DFT results

[PET-OMAD-S (machine-learned potential)] ordered PbS0.75Te0.25 [R-3m, rhombohedral]: enthalpy of formation = -0.49 eV/atom
[optB88-vdW] ordered PtGe0.5Si0.5 [Pmma, orthorhombic]: enthalpy of formation = -0.36 eV/atom
[PBE] In2ScTiO6 [I4/m, tetragonal]: enthalpy of formation = -2.17 eV/atom
[r²SCAN+SOC] Au3Ag5Sn8 [Pm, monoclinic] (remark: doubtful: it includes the strain energy of another functional's geometry): enthalpy of formation = 0.00 eV/atom
[PBEsol] Pb3ZnSe4 [R-3m, rhombohedral]: enthalpy of formation = -0.47 eV/atom
[SevenNet-0 (machine-learned potential)] Sr2RuSnO6 [P4/mmm, tetragonal]: enthalpy of formation = -1.98 eV/atom
[revTPSS] Ge2Ga2Te5 [P-3m1] (remark: doubtful: it includes the strain energy of another functional's geometry): enthalpy of formation = -0.14 eV/atom
[PET-OMat-S (machine-learned potential)] CoCu3 [C2/m, monoclinic]: enthalpy of formation = 0.12 eV/atom